Calculated properties

| Crystal | Symmetry | Functional | Result |
|---|---|---|---|
| orthorhombic Mo3Ti2Si3 | Cmcm | r2SCAN+rVV10 | density 6.59 g/cm3; ΔE vs. competing phases 73 meV/atom; cohesive energy Ec 5.86 eV per atom; N(EF) 0.69 per eV per atom |
| triclinic Hg7Sb2OF14 | P1 | HSE06 | computed minimum direct band gap 2.88 eV |
| monoclinic mercury(II) metavanadate | C2/m | r2SCAN | highest zone-centre vibrational wavenumber excluding the longitudinal-optical (LO) shift 978 1/cm; dS/dΩ of the strongest Raman line within 120–400 cm⁻¹ 929.8 10⁻⁹ per cm and steradian; combined scattering efficiency of all Raman peaks from 120 to 400 cm⁻¹ (longitudinal optical phonons omitted) 2262.5 10⁻⁹ per cm and steradian; area of the strongest Raman peak at 120–400 cm⁻¹ normalized to the total area above 50 cm⁻¹ (LO phonons omitted) 17 % |
| matlockite-type SrClF | P4/nmm | HSE06 | computed band gap 7.3 eV |
| orthorhombic Ta2TlSe4 | Imm2 | r2SCAN, from the Fermi surface | directionally averaged Drude plasma energy 2.13 eV |
| tetragonal BeMgI4 | I-4 | LDA | heat of formation -0.8 eV per atom |
| triclinic AlBiCl6 | P-1 | r2SCAN+rVV10 | heat of formation -1.5 eV per atom |
| tetragonal lead chloroiodide | P4/nmm | rev-vdW-DF2 | density 6.68 g/cm3 |